{"compound": "[Fe(C3H5O3)(H2O)4]²⁺(aq)", "system": "octahedral, sextet, ligand bound by 1 alcohol O and 1 carboxyl O, protonated at carboxyl O; ligand, in any protonation state: L-lactate", "method": "ωB97M-V/SMD//B3LYP-D4 with no outer waters", "Wiberg bond order from Fe to the ligand's alcohol O": 0.70, "Wiberg bond index (WBI) for Fe–O(carboxyl)": 0.20, "smallest Wiberg bond order among the Fe–OH2 bonds": 0.19, "largest Fe–O(water) Wiberg bond index": 0.22}
{"compound": "Fe(C4H4O6)(H2O)4⁺ (aq)", "system": "octahedral, sextet, ligand bound by 1 alcohol O and 1 carboxyl O, protonated at alcohol O and carboxyl O; ligand, in any protonation state: L-tartrate", "method": "ωB97M-V/SMD//B3LYP-D4 with no outer waters", "Wiberg bond order from Fe to the ligand's alcohol O": 0.62, "Wiberg bond index (WBI) for Fe–O(carboxyl)": 0.33, "smallest Wiberg bond order among the Fe–OH2 bonds": 0.17, "largest Fe–O(water) Wiberg bond index": 0.22}